H-covered Si(001)-(2×1) with rebonded SB step edges, apart from the reacting sites, reaction Cl* + H* → HCl(g) (recombinative desorption) at two neighbouring rebonded atoms at a step's foot (Ge-Cl and Ge-H), 4.73 nm² surface cell by RPBE//r2SCAN+rVV10 (remark: not checked against measurements) => reaction energy (to the separated products) 1.91 eV
the reaction Mo(Cp)* + O* → Mo(cyclo[CCHCHCHCH])* + OH* on Mo(321) by harmonic transition-state theory on r2SCAN+rVV10//rev-vdW-DF2 (remark: the same calculation in rev-vdW-DF2 missed its lab check on barriers) => log10 of the forward rate constant in s⁻¹ (200 °C, per site at unit coverages) 0.9, log10 of the forward rate constant in s⁻¹ (300 °C, per site at unit coverages) 3.0, log10 of the forward rate constant in s⁻¹ (400 °C, per site at unit coverages) 4.5, log10 of the backward rate constant in s⁻¹ (300 °C, per site at unit coverages) 5.0